Computed values

amorphous In-Ga-Zn-O (In:Ga:Zn = 2:1:2), O atom (neighbours Zn at 1.91 Å (which has 4 O), Zn at 1.91 Å (4 O), In at 2.07 Å (6 O)), melt-quench model no. 7, without defects, 1 eV smearing, energy calibration from the experimental ZnO peak position; r²SCAN with a full core hole (remark: not checked against measurements; a learned potential made the glass); O K-edge XAS peak cross-section (1st of 2 peaks) 0.98 Mb; absolute height of the 2nd of 2 peaks in the oxygen K-edge absorption spectrum 0.36 Mb
grain-boundary diffusion of Cl in the bcc Mo Σ13 (431)[-111] symmetric tilt boundary; GGA-PBEsol (remark: the same calculation in r2SCAN missed its lab check); relative energy of substitutional Cl, referenced to the most stable Cl state there 0.16 eV; energy of substitutional Cl paired with an Mo-site vacancy, relative to the lowest-energy Cl state there 0.52 eV; relative energy of the Cl interstitial or interstitialcy, referenced to the most stable Cl state there 0.00 eV
amorphous In-Ga-Zn oxide (In:Ga:Zn = 10:1:1), In atom (bonded to 6 O; to 5 O without the defect; 2.03 Å from the defect) at an O vacancy (charge +2; the missing O was bonded to 4 In; nearest metals In at 2.0 Å, In at 2.2 Å, In at 2.3 Å, In at 2.3 Å and Ga at 3.4 Å); r²SCAN (remark: not checked against measurements; a learned potential made the glass; without the cell's charged background, about 0.2 eV higher per unit of positive charge; with the core hole its sign may differ); ΔEB(In 1s, initial state) with respect to the pristine-film In average 0.20 eV; initial-state chemical shift of the In 1s XPS binding energy from the same atom's defect-free value -0.05 eV
gas-phase dissociative electron attachment e⁻ + S(NEtMe)2 → S(NEtMe)⁻ + NEtMe; CCSD(T)//ωB97X-D3(BJ) (remark: not checked against measurements); thermochemical threshold at 0 K 0.79 eV